First-principles data

Ta3SiC2 (P63/mmc)
functional: the Boltzmann equation for a metal (on r²SCAN's electron-phonon coupling, with PBEsol's spin-orbit correction)
electron MFP at room temperature (r²SCAN, incl. SOC correction if any): 2.5 nm
phonon-limited electrical resistivity at room temperature (r2SCAN, including any spin-orbit correction): 55.11 micro-ohm cm
r2SCAN resistivity of a square wire of width 8 nm at room temperature, including any spin-orbit correction: 55.9 micro-ohm cm
Drude relaxation time at room temperature: 4.19 fs
resistivity anisotropy ρ_max/ρ_min (r2SCAN, with any spin-orbit correction): 1.15
lowest principal value of ρe-ph at room temperature from r2SCAN with any correction for spin-orbit interaction: 50.26 micro-ohm cm

BiSbS₃ (Pnma)
functional: Kwant, on bands from HSE06 with spin-orbit coupling
tunnelling current density under 0.3 V reverse bias: -1.04 log₁₀ of A/cm²

Pt5Ag7 (P-3m1)
functional: r²SCAN+D4
modulus of rigidity: 57 GPa
Young's modulus of elasticity: 153 GPa

AcB₆ (Pm3̄m)
functional: DFT-r2SCAN
bulk modulus: 179 GPa

ordered MgSnAs₁.₅P₀.₅ (C2)
functional: r²SCAN+rVV10
bulk modulus: 57 GPa

Cu₆FeO₈ (Fm3̄m)
functional: r²SCAN+U
modulus of rigidity: 39 GPa
Young's modulus of elasticity: 108 GPa

LiNb₂Se₄ (P3̄m1)
functional: r²SCAN+rVV10
formation enthalpy: -1.15 eV atom⁻¹

WRu4Ga3 (R-3m)
functional: HSE06, intrinsic part, bands filled at 300 K
HSE06 SHC: -17 ħ/e S/cm
HSE06 spin Hall conductivity with spin polarization parallel to the spin current: 49 ħ/e S/cm

Pd5B2 (C2/c)
functional: DFT-r2SCAN
phonon-limited resistivity at room temperature along the most conductive direction (r2SCAN): 17.51 micro-ohm cm

K₄TeO₅ (I4)
functional: DFT-r2SCAN
mass per unit volume: 3.38 g/cm^3
energy relative to competing phases: -60 meV atom⁻¹
cohesive energy: 3.59 eV atom⁻¹

Bi₃SbO₇ (P1̄)
functional: DFT-r2SCAN
modulus of rigidity: 45 GPa
Young's modulus of elasticity: 115 GPa

TbCoGa₅ (P4/mmm)
functional: DFT-r2SCAN
formation enthalpy: -0.46 eV atom⁻¹

Sn₂Sb₂Te₅ (P3̄m1)
functional: phonons at Γ and the response to a field (r²SCAN+rVV10)
εs (AMSET input): 432.6
ħω_po: 16 meV

Bi₈Te₃ (R3̄m), temperature: 300
functional: Boltzmann equation in PET-OMAD, on a structure that the potential relaxed and DFT didn't
remark: without scattering by electrons; metallic, and in good metals electrons carry most of the heat; the lattice part leaves out scattering by electrons, so may be too high
mean LTC at room temperature (phonon Boltzmann equation, machine-learned force field): 1.36 W/m-K
highest principal lattice thermal conductivity at room temperature from the Peierls–Boltzmann equation with a machine-learned force field: 1.40 W/m-K
phonon thermal conductivity κph in the direction where it is lowest, from the Boltzmann equation with an ML potential at room temperature: 1.27 W/m-K
κL anisotropy (max/min) at room temperature from the phonon BTE with an ML potential: 1.10
orientation-averaged phonon thermal conductivity at room temperature excluding phonon-isotope scattering (BTE with MLIP force constants): 1.36 W/m-K
300 K lattice thermal conductivity (LTC) along a from the Peierls–Boltzmann equation using a machine-learned potential: 1.40 W/m-K

CuMnVO₄ (Cmcm)
functional: r²SCAN+U with the gap of HSE06, with independent particles
thin-film extinction coefficient (k) at λ = 193 nm: 0.96
n_film(193 nm): 1.97

CuZn₂AlSe₄ (I4̄2m)
functional: DFT-HSE06
HSE06 maximum zone-center phonon frequency without the non-analytical term correction: 354 1/cm
integrated molar absorption coefficient of the strongest IR line at the HSE06 level: 619 km/mol per formula unit
volume-normalized sum of all IR mode intensities calculated with HSE06: 9.30 km/mol per Å³
strongest IR line intensity normalized to the sum of all IR intensities, calculated with HSE06: 37 %
frequency ω of the mode with the highest IR intensity at the HSE06 level: 354 1/cm